| crystal | space group | system | method | remark | result |
|---|---|---|---|---|---|
| Hf2ZrTiO8 | C222 | +3.6% biaxial strain in the (001) plane, other dimensions held | PET-OMAD-S (machine-learned potential) | - | strain energy 38.79 meV/atom; average in-plane stress (tensile positive) 12.16 GPa |
| Re₄As₆S₃ | R3m, #160 | -1% [11-20] uniaxial strain | GGA-PBEsol | - | strain energy 1.005 meV/atom; uniaxial stress σ (positive in tension) -1.635 GPa |
| SnGe | Pmm2, #25 | -3% strain along the [010] axis, no transverse cell relaxation | GFN1-xTB (tight binding) | - | strain energy 7.575 meV/atom; uniaxial stress σ (positive in tension) -2.931 GPa |
| MgAg₂ | Immm, #71 | -2.25% [001] uniaxial strain | EAM (force field) | doubtful: it relaxed to a cell whose proportions differ from the given one's by over 8% | strain energy 0.768 meV/atom; uniaxial stress σ (positive in tension) -0.654 GPa |
| HZO | Pc, #7 | (100) biaxial strain, ε = -1.5% | GGA-PBE | - | strain energy 7.027 meV/atom; average in-plane stress (tensile positive) -6.130 GPa |
| ZrW₂MoN₄ | P2/m, #10 | (001) biaxial strain, ε = -3% | PET-OMAD-S (machine-learned potential) | - | strain energy 37.97 meV/atom; average in-plane stress (tensile positive) -20.99 GPa |
| ZrTiTe4 | - | sheet, -1.2% biaxial strain in its plane | GGA-PBEsol | - | strain energy 1.901 meV/atom; mean normal membrane stress (tension positive) -0.511 N/m |
| Z phase (NbCrN) | - | ε_biax = -1.5% in the (001) plane, all other strains zero | PET-MAD-S 1.6 (machine-learned potential) | - | strain energy 12.68 meV/atom; average in-plane stress (tensile positive) -12.53 GPa |
| TaNb₅N₆ | Pmm2, #25 | ε_biax = +1% in the (100) plane, all other strains zero | PET-OMat-S (machine-learned potential) | - | strain energy 5.480 meV/atom; average in-plane stress (tensile positive) 7.775 GPa |
| InGaO₃ | R-3, #148 | -0.8% [1-100] uniaxial strain | GGA-PBE | - | strain energy 0.585 meV/atom |
| Cd₂ZnSeTe₂ | Imm2, #44 | (100) biaxial strain, ε = +2% | SevenNet-0 (machine-learned potential) | - | strain energy 4.637 meV/atom; average in-plane stress (tensile positive) 1.165 GPa |
| Ni₈GeSi₇ | Pm, #6 | ε_biax = +2% in the (100) plane, all other strains zero | MACE-MPA-0 (machine-learned potential) | - | strain energy 10.76 meV/atom; average in-plane stress (tensile positive) 6.645 GPa |